When LaNiSn (space group C2/m) is calculated with r²SCAN, the states at Fermi level with spin-orbit coupling is 0.71 per eV per atom.

When USiSe (space group I4/mmm) is calculated with r²SCAN, the states at Fermi level with spin-orbit coupling is 0.67 per eV per atom.

We ran r²SCAN on Ti3PtC (space group Imma) and found that its states at Fermi level with spin-orbit coupling is 0.34 per eV per atom and its cohesive energy with spin-orbit coupling is 6.28 eV/atom.

We ran r²SCAN on Mg4Pt4Si3 (space group C2/c) and found that its states at Fermi level with spin-orbit coupling is 0.17 per eV per atom and its cohesive energy with spin-orbit coupling is 4.59 eV/atom.